Calculated properties

DFT-r2SCAN gives VCa₂AsO₇ (space group Cm) (ε_[100] = -0.5%, uniaxial) a strain energy per atom of 0.124 meV atom⁻¹ and a tension-positive uniaxial stress of -0.541 GPa. DFT-r2SCAN predicts that AlGaB₃N₅ (space group R3m) (-0.75% (0001) biaxial strain) has a strain energy per atom of 1.799 meV atom⁻¹ and a direction-averaged in-plane stress σip (positive for tension) of -4.969 GPa. WC predicts that VCu₃S₃Se (space group R3m) (ε_[112̄0] = +0.75%, uniaxial) has a strain energy per atom of 0.179 meV atom⁻¹ and a tension-positive uniaxial stress of 0.389 GPa. BEEF-vdW predicts that Be₂FrBO₃F₂ (space group R32) (+2% (0001) biaxial strain) has a strain energy per atom of 6.836 meV atom⁻¹ and a direction-averaged in-plane stress σip (positive for tension) of 3.797 GPa. PET-OMat-S (machine-learned potential) gives HfCdN₂ (space group R3̄m) (+1.6% (0001) biaxial strain) a strain energy per atom of 8.188 meV atom⁻¹ and a direction-averaged in-plane stress σip (positive for tension) of 6.217 GPa. EAM (force field) gives Mo₃Ta (space group Immm) (shear strain of +3% between the [010] and [001] directions) a strain energy per atom of 5.037 meV atom⁻¹ and a shear stress σs of 3.317 GPa. DFT-r2SCAN gives ZnTe (space group F-43m) (-1.5% biaxial strain in the (001) plane) a strain energy per atom of 2.847 meV atom⁻¹ and a direction-averaged in-plane stress σip (positive for tension) of -1.083 GPa. DFT-r2SCAN gives ScInN2 (space group P-4m2) (+0.75% uniaxial strain along [001]) a strain energy per atom of 0.178 meV atom⁻¹ and a tension-positive uniaxial stress of 0.576 GPa. DFT (LDA) predicts that GeBi₂SeTe₃ (space group R3m) (+3.6% (112̄0) biaxial strain) has a strain energy per atom of 17.69 meV atom⁻¹ and a direction-averaged in-plane stress σip (positive for tension) of 2.425 GPa. DFT-PBEsol gives Pb2SeTe (space group P4/nmm) (+2.4% biaxial strain in the (001) plane) (remark: doubtful) a strain energy per atom of 14.05 meV atom⁻¹. WC predicts that Li₂O (space group P4₂/mnm) (+3% biaxial strain in (001), no Poisson relaxation) has a strain energy per atom of 7.156 meV atom⁻¹ and a direction-averaged in-plane stress σip (positive for tension) of 3.864 GPa. rVV10 gives TiS₃ (space group Cmcm) (+1.5% biaxial strain in (010), no Poisson relaxation) a strain energy per atom of 3.988 meV atom⁻¹ and a direction-averaged in-plane stress σip (positive for tension) of 2.135 GPa. r2SCAN+D3(BJ) predicts that Hf3TiO8 (space group C2/m) (-1.6% biaxial strain in the (001) plane) has a strain energy per atom of 6.141 meV atom⁻¹ and a direction-averaged in-plane stress σip (positive for tension) of -5.144 GPa. DFT-PBEsol predicts that HgCdSTe (space group R3m) (-3.6% biaxial strain in (101̄0), no Poisson relaxation) (remark: doubtful: two programs disagree under PBEsol) has a strain energy per atom of 27.44 meV atom⁻¹. DFT-r2SCAN gives Sc₂S₂Te (space group Immm) (+4.5% (100) biaxial strain) a strain energy per atom of 35.50 meV atom⁻¹ and a direction-averaged in-plane stress σip (positive for tension) of 4.599 GPa. DFT-r2SCAN predicts that Al₃BP₃As (space group Pmm2) (-1% (001) biaxial strain) has a strain energy per atom of 1.969 meV atom⁻¹ and a direction-averaged in-plane stress σip (positive for tension) of -1.699 GPa. DFT-r2SCAN predicts that Li₂SrGeS₂Se₂ (space group C2) (+2% biaxial strain in (001), no Poisson relaxation) has a strain energy per atom of 5.540 meV atom⁻¹ and a direction-averaged in-plane stress σip (positive for tension) of 1.870 GPa. PET-OMAD-S (machine-learned potential) predicts that Sc2PBi (space group P63/mmc) (+1.5% biaxial strain in the (11-20) plane, other dimensions held) has a strain energy per atom of 5.431 meV atom⁻¹ and a direction-averaged in-plane stress σip (positive for tension) of 2.584 GPa. r2SCAN+SOC gives Ta4Nb4MnFe (space group Cmmm) (+1.6% uniaxial strain along [010]) (remark: doubtful) a strain energy per atom of 3.345 meV atom⁻¹. MACE-MPA-0 (machine-learned potential) gives Cs2Pd2PtSe4 (space group Fmmm) (+1.5% biaxial strain in the (010) plane) a strain energy per atom of 0.985 meV atom⁻¹ and a direction-averaged in-plane stress σip (positive for tension) of 0.338 GPa. DFT-PBEsol predicts that In₂ScN₃ (space group P3m1) (+1% (0001) biaxial strain) has a strain energy per atom of 2.461 meV atom⁻¹ and a direction-averaged in-plane stress σip (positive for tension) of 2.651 GPa. rev-vdW-DF2 gives trigonal Se (space group P3₁21) (ε_[0001] = +1%, uniaxial) a strain energy per atom of 0.482 meV atom⁻¹ and a tension-positive uniaxial stress of 0.604 GPa. DFT-PBEsol predicts that Ga₅InAs₆ (space group P31m) (ε_[112̄0] = +1.5%, uniaxial) has a strain energy per atom of 1.708 meV atom⁻¹ and a tension-positive uniaxial stress of 1.555 GPa. DFT-r2SCAN predicts that CsYIn2I4Br2 (space group P1) (+2% uniaxial strain along [001]) (remark: doubtful: the differences between the cells may be largely numerical noise or rounding) has a strain energy per atom of 0.166 meV atom⁻¹.